Computed values

W2MoO6 (#162) was studied in PBEsol+DMFT, where its highest long-lived on-site d-electron moment in the paramagnetic (PM) phase equals 0.737 Bohr magnetons, its maximum instantaneous local moment of a d shell equals 1.833 Bohr magnetons and its quasiparticle mass enhancement equals 1.528. Within PBEsol+DMFT, RuCoNi2Si8 (#166) (at 9 GPa) is found to have a highest long-lived on-site d-electron moment in the paramagnetic (PM) phase of 0.047 Bohr magnetons, a maximum instantaneous local moment of a d shell of 1.325 Bohr magnetons and a quasiparticle mass enhancement of 1.050. Pb3FeNb2O9 (#164) was studied in PBEsol+DMFT, where its highest long-lived on-site d-electron moment in the paramagnetic (PM) phase equals 3.797 Bohr magnetons and its maximum instantaneous local moment of a d shell equals 3.834 Bohr magnetons. Within PBEsol+DMFT, FePd4Ni4 (I4/mmm) (+1.5% biaxial strain in the (110) plane) is found to have a highest long-lived on-site d-electron moment in the paramagnetic (PM) phase of 2.931 Bohr magnetons and a maximum instantaneous local moment of a d shell of 3.046 Bohr magnetons. Fe13Sn3 (#221) was studied in PBEsol+DMFT, where its highest long-lived on-site d-electron moment in the paramagnetic (PM) phase equals 2.469 Bohr magnetons and its maximum instantaneous local moment of a d shell equals 2.673 Bohr magnetons. Ag2Sb2MnTe6 (#12) was studied in PBEsol+DMFT, where its highest long-lived on-site d-electron moment in the paramagnetic (PM) phase equals 4.026 Bohr magnetons and its maximum instantaneous local moment of a d shell equals 4.117 Bohr magnetons. V3FeAl2C2 (#156) (biaxially strained by -2% in the (0001) plane) was studied in PBEsol+DMFT, where its highest long-lived on-site d-electron moment in the paramagnetic (PM) phase equals 0.884 Bohr magnetons, its maximum instantaneous local moment of a d shell equals 1.883 Bohr magnetons and its quasiparticle mass enhancement equals 1.784. PdCuPSeS (#36) (in the unit cell of PdCuAsSeS) was studied in PBEsol+DMFT, where its highest long-lived on-site d-electron moment in the paramagnetic (PM) phase equals 0.039 Bohr magnetons, its maximum instantaneous local moment of a d shell equals 0.920 Bohr magnetons and its quasiparticle mass enhancement equals 1.020. Within PBEsol+DMFT, TaRu2In (#225) is found to have a highest long-lived on-site d-electron moment in the paramagnetic (PM) phase of 0.053 Bohr magnetons, a maximum instantaneous local moment of a d shell of 1.461 Bohr magnetons and a quasiparticle mass enhancement of 1.149. Pd2Pt2Si (#65) was studied in PBEsol+DMFT, where its highest long-lived on-site d-electron moment in the paramagnetic (PM) phase equals 0.029 Bohr magnetons, its maximum instantaneous local moment of a d shell equals 0.736 Bohr magnetons and its quasiparticle mass enhancement equals 1.024. Within PBEsol+DMFT, Ti2FeIr2CuGa2 (#115) ((001) biaxial strain, ε∥ = -1.5%, ε⊥ = 0) is found to have a highest long-lived on-site d-electron moment in the paramagnetic (PM) phase of 0.842 Bohr magnetons, a maximum instantaneous local moment of a d shell of 1.851 Bohr magnetons and a quasiparticle mass enhancement of 1.729. Within PBEsol+DMFT, W2MoCrN4 (#189) is found to have a highest long-lived on-site d-electron moment in the paramagnetic (PM) phase of 0.908 Bohr magnetons, a maximum instantaneous local moment of a d shell of 2.130 Bohr magnetons and a quasiparticle mass enhancement of 1.456. Within PBEsol+DMFT, BaMn2Sn2 (#139) is found to have a highest long-lived on-site d-electron moment in the paramagnetic (PM) phase of 3.565 Bohr magnetons and a maximum instantaneous local moment of a d shell of 3.691 Bohr magnetons. PdNi2 (#164) (biaxially strained by +1.5% in the (0001) plane) was studied in PBEsol+DMFT, where its highest long-lived on-site d-electron moment in the paramagnetic (PM) phase equals 0.529 Bohr magnetons, its maximum instantaneous local moment of a d shell equals 1.054 Bohr magnetons and its quasiparticle mass enhancement equals 2.981. Within PBEsol+DMFT, Co4PdCu (P-6) is found to have a highest long-lived on-site d-electron moment in the paramagnetic (PM) phase of 1.164 Bohr magnetons, a maximum instantaneous local moment of a d shell of 1.712 Bohr magnetons and a quasiparticle mass enhancement of 3.019. Within PBEsol+DMFT, Cr7Ir (#123) (in the unit cell of Co7Ir) is found to have a highest long-lived on-site d-electron moment in the paramagnetic (PM) phase of 0.261 Bohr magnetons, a maximum instantaneous local moment of a d shell of 1.962 Bohr magnetons and a quasiparticle mass enhancement of 1.269.